Simulation summary

Compound  Case  Functional  Remark  Result
Ge–O bond cleavage in GeF$_3$-OSiH$_3$, a cluster model of oxidized SiGe, via acidic hydrolysis with H$_3$O⁺ in aqueous solution  3 additional explicit water molecules, 1 M etchant, associative mechanism  r2SCAN-D4/SMD//B3LYP-D4  this method missed its lab check  free energy of TS5 (Ge-O bond breaking) at 25 °C with respect to the separated reactants 36.8 kJ mol⁻¹; ΔG(separated reactants → product complex) at 25 °C -11.6 kJ mol⁻¹
Si–Ge bond cleavage in SiF$_3$-Ge(SiH$_3$)$_3$ (a cluster model of SiGe) by F⁻ in aqueous solution  3 additional explicit water molecules, 1 M etchant, associative mechanism  ωB97M-V/C-PCM//B3LYP-D4  this method missed its lab check  Gibbs free energy of TS5 (H transfer) relative to the separated reactants at 25 °C -21.1 kJ mol⁻¹; ΔG(separated reactants → product complex) at 25 °C -110.0 kJ mol⁻¹